Simulation summary

Compound	Space group	Case	Method	Remark	Result
Ta₂Hf₃S₂Se₈	Cm, #8	two-dimensional structure, number of layers: 1	rVV10	-	cleavage energy 0.42 J/m²
(1 1 0) Al₂RhRu surface	Fm3̄m, #225	t_film = 10.5 Å	HSEsol	-	calculated band gap 0.00 eV
Au₃Mn	I4/mmm, #139	-	DFT-PBEsol	-	lowest optical phonon at the zone centre (negative if imaginary) 80.40 cm⁻¹
rock-salt YSe	Fm-3m	(001) surface, 11.4 Å film	DFT (r2SCAN)	-	mean distance to the nearest neighbour 2.878 Å; distance between the film's outermost nuclei 9.335 Å; shortest distance between two atoms 2.833 Å
SnY₅S₄	I4/m, #87	Br-for-S substitution, site fraction 1/12	PET-OMat-S (machine-learned potential)	-	substitution energy 1.65 eV
BiNa₂Cs	Fm3̄m, #225	-	DFT-PBEsol	-	volume 33.5 Å³ per atom
(1 1 0) Al₃PdCo₂ surface	P4/mmm, #123	t_film = 5.9 Å	PBEsol+DMFT	-	largest lasting moment of a d shell in the paramagnet 0.479 μB; largest instantaneous moment of a d shell 1.416 μB; mass enhancement of the quasiparticles 1.605
Ga₂PtZr	Pnma, #62	neutral Ga-site vacancy (next to 3 Ga, 2 Pt and 4 Zr), 32-atom supercell, elemental reference states	PET-OMAD-S (machine-learned potential)	-	formation energy 1.85 eV
(1 0 0) TaTi₃ surface	Imm2, #44	t_film = 7.0 Å	SOGGA	-	density of states within about 0.2 eV of the Fermi level 1.522 states/eV per atom
zinc(II) oxide	F4̄3m, #216	Pt-for-Zn substitution, site fraction 1/16	PBEsol+U	doubtful	net spin moment of the cell 2.031 μB
ScZrCoGe2	C2/m	-	DFT (LDA)	doubtful: it includes the strain energy of another functional's geometry	formation energy -0.85 eV per atom
FeYb₂S₄	I4₁/amd, #141	-	DFT-PBEsol	-	lattice constant a 7.548 Å; lattice constant c 10.67 Å
(1 1 0) BiHgBaNa surface	F4̄3m, #216	t_film = 5.7 Å	hybrid DFT (HSE06)	-	calculated smallest direct gap 1.476 eV
Au₂Ti	I4/mmm, #139	As-for-Au substitution, site fraction 1/18	vdW-DF2	-	density of states within about 0.4 eV of the Fermi level 0.732 states/eV per atom; spin polarisation near the Fermi level 8.09 %; net spin moment of the cell 3.09 μB; largest spin moment on one atom 0.575 μB
ordered BaAgAs₀.₅Sb₀.₅	P6̄m2, #187	Te-for-As substitution, site fraction 1/4	MACE-MPA-0 (machine-learned potential)	-	substitution energy -0.57 eV
La5Zn2Sn	I4/mcm	neutral Sn-on-Zn antisite, 32-atom cell	hybrid DFT (HSE06)	-	density of states within about 0.4 eV of the Fermi level 0.860 states/eV per atom